{"compound": "amorphous InGaZnO_x (In/Ga/Zn molar ratio 1/2/1)", "system": "O vacancy holding one H (charge 0; as H on metal; the missing O was bonded to 3 In and 1 Ga; nearest metals Ga at 2.2 Å, In at 2.4 Å, In at 2.5 Å, In at 2.6 Å and Zn at 3.1 Å)", "method": "LAK on r2SCAN geometries", "remark": "not checked against measurements; a learned potential made the glass; it may ionize in a larger cell; this form is never the stable one in HSE06", "RMS field spread σB of the whole In, Ga and H EPR hyperfine pattern about its center of gravity [mT]": 768.0, "standard deviation of the full EPR spectrum due to In, Ga and H hyperfine splittings excluding the largest-contributing nucleus [mT]": 25.0, "spin-density participation ratio normalised to a cell of about 170 atoms": 0.031}
{"compound": "amorphous InGaZnO_x (In/Ga/Zn molar ratio 10/1/1)", "system": "O atom (bonded to 3 In and 1 Zn at 2.06 to 2.36 Å), quenched structure 3, no defects", "method": "HSE06 on r2SCAN geometries", "remark": "such values missed their lab check; a learned potential made the glass", "oxygen-17 quadrupolar coupling C_Q [MHz]": -2.57}
{"compound": "B4 ZnO", "system": "Li–Mg defect pair (Li_Zn–Mg_Zn), charge -1, atom: O with 1 Mg at 1.92 Å, 2 Zn at 1.92 Å and 1 Li at 1.98 Å, 1.9 Å from the defect", "method": "r2SCAN ΔSCF", "remark": "such values missed their lab check", "O 1s XPS chemical shift relative to the defect-free host [eV]": -1.12, "initial-state O 1s binding-energy shift with respect to the pristine crystal [eV]": -1.44, "core-hole screening component of the oxygen 1s XPS chemical shift vs. the defect-free crystal [eV]": 0.32}
{"compound": "Pb3AlZr5", "space_group": "P6_3/mcm", "method": "r²SCAN", "a [Å]": 8.824, "c [Å]": 5.947}
{"compound": "gaseous SiF2Cl", "system": "name: chlorodifluorosilyl radical", "method": "ωB97M-V without VV10//ωB97X-D3(BJ)", "permanent dipole moment (PDM) [D]": 1.08}
{"compound": "reaction Ru(CH3C(O)CHC(CH2)O)(acac)(CO)2* → Ru(acac)(CO)2* + CH3C(O)CHC(CH2)O* on Ru(10-11)", "system": "acac: acetylacetonate", "method": "harmonic transition-state theory on rev-vdW-DF2", "remark": "this method missed its lab check on barriers; close to its periodic image, so may depend on the cell's size", "200 °C forward rate constant, log10(k/s⁻¹)": 6.6, "300 °C forward rate constant, log10(k/s⁻¹)": 7.5, "400 °C forward rate constant, log10(k/s⁻¹)": 8.1, "log10(k_rev/s⁻¹) at 300 °C, per site at unit coverages": -0.8}
{"compound": "bare C54-TiSi2(001)", "system": "C atom (in CH3; bonded to 3 H, and to Si of the surface) of reacted InMe3 (split into C2H6In (on Si and Ti) and CH3 (on Si)), coverage 0.64 per nm²", "method": "RPBE ΔSCF on r2SCAN+rVV10 geometries", "remark": "its lab check passed, but had no case like this; the thin slab distorts; the surface is metastable, as it has a lower form; other products may be lower", "Fermi-referenced C 1s XPS binding energy calibrated to a single measured peak [eV]": 284.16}
{"compound": "amorphous In-Ga-Zn oxide (In:Ga:Zn = 1:3:6)", "system": "In atom (bonded to 4 O at 2.02 to 2.13 Å), defect-free, quenched sample 1", "method": "r²SCAN", "remark": "such values missed their lab check, which had only other elements; a learned potential made the glass", "C_Q(¹¹⁵In) [MHz]": -227, "quadrupolar asymmetry": 0.73}
{"compound": "Cu", "space_group": "Fm-3m", "system": "F migration by the interstitial mechanism, path: the lowest for long-range travel", "method": "PBEsol", "remark": "this method missed its lab check", "ΔVm (> 0 if the migration barrier rises under compression) [Å3]": 0.0, "lowest slope of migration energy vs. tensile biaxial strain in the (111) plane among hop orientations [meV/%]": -78, "strain derivative of the migration barrier for biaxial strain in the (111) plane (tensile positive), maximum over orientations [meV/%]": 25, "strain derivative of the migration barrier for uniaxial stress along [100] (tensile strain positive) [meV/%]": 0}
{"compound": "CH3C(CH2)N* dissociation to CH3C(CH)N* + H* on the NiAl(110) surface exposing both Al and Ni", "method": "rev-vdW-DF2", "remark": "this method missed its lab check", "forward barrier Ea,fwd, referenced to the adsorbed reactant [eV]": 0.68}
{"compound": "amorphous InGaZnO4 with a low mass density of 5.53 g cm⁻³", "system": "Ga atom (neighbours O at 1.80, 1.81, 1.84 and 1.95 Å; nearest metal Zn at 3.06 Å; 2.32 Å from the defect) at interstitial H (charge +1; as a hydroxyl; nearest metals Ga at 2.3 Å, Zn at 2.6 Å, Zn at 2.9 Å, Zn at 3.6 Å and Zn at 3.6 Å)", "method": "LAK ΔSCF on r2SCAN geometries", "remark": "not checked against measurements; a learned potential made the glass; includes a lasting rearrangement of the glass; without the cell's charged background, about 0.2 eV higher per unit of positive charge", "Ga 2p core-level shift (CLS) from the mean Ga binding energy in the pristine film [eV]": -0.09}
{"compound": "homogeneous gas reaction in which IrH(CO)3 oxidatively adds NH3 to afford IrH2(NH2)(CO)3", "method": "ωB97M-V//ωB97X-D3(BJ)", "remark": "this method missed its lab check on transition metals' reaction enthalpies", "enthalpy of reaction at 298 K [kJ/mol]": 17.0, "reaction Gibbs energy ΔrG at 100 °C and 1 bar [kJ/mol]": 70.6, "reaction Gibbs energy ΔrG at 200 °C and 1 bar [kJ/mol]": 85.2, "reaction Gibbs energy ΔrG at 300 °C and 1 bar [kJ/mol]": 99.6, "reaction Gibbs energy ΔrG at 400 °C and 1 bar [kJ/mol]": 114.0}
{"compound": "gaseous dimethyl sulfide (Me2S)", "system": "C atom (bonded to 3 H and S; one of 2 alike), isolated molecule", "method": "r2SCAN ΔSCF on r2SCAN+rVV10 geometries", "vacuum-referenced C 1s core-level binding energy calibrated against one experimental peak [eV]": 291.23, "shift in C 1s core ionisation energy relative to carbon attached to 4 H in CH4 gas [eV]": 0.39, "C 1s binding-energy shift excluding final-state relaxation, relative to C coordinated to 4 H in gaseous CH4 [eV]": 1.17, "final-state term of ΔBE(C 1s) vs. gas-phase CH4 (reference C bonded to 4 H) [eV]": -0.78}
{"compound": "diffusion of the Si vacancy along the coincidence interface of Si-terminated NiSi2(111) with Si-terminated 3C-SiC(111)", "system": "9:13 coincidence cell, rotation angle 13.9°, SiC strained by 2.9% and 2.9%", "method": "RPBE", "remark": "the same calculation in r2SCAN missed its lab check; an idealized interface", "segregation energy relative to the same defect in bulk NiSi2 (negative = favourable) [eV]": 0.06}
{"compound": "hydroxyl-covered monoclinic HfO2(-111) with OH densities of 2.3 nm⁻² (terminal) and 2.3 nm⁻² (bridging)", "system": "C atom (in C9H17HfN2O3; bonded to 3 H and N; one of 4 alike) of the adsorbed product of the step O-Hf(C5H5)(NMe2)2* + O3 → O-Hf(NMe2)2(C5H5O3)* (earlier: HfCp(NMe2)3 binds at O-H and loses NMe2 as HNMe2), at a coverage of 0.76/nm²", "method": "PBEsol ΔSCF on r2SCAN+rVV10 geometries", "remark": "not checked against measurements; the product may have lower forms", "ΔEB(C 1s) relative to C bound to one N and 3 H in gaseous (C5H5)Hf[N(CH3)2]3 [eV]": -0.73}
{"compound": "O-deficient site (V_O) with added H close to the a-HfO2/a-In2O3 interface", "system": "5.4 Å deep in a-HfO2, measured from interface 1", "method": "HISS", "remark": "one site in one model; shallow levels aren't counted; the passivant doesn't stay bonded at the defect; includes a wider rearrangement of the stack", "stable defect charge from VBM to CBM of amorphous In2O3 [e]": 3}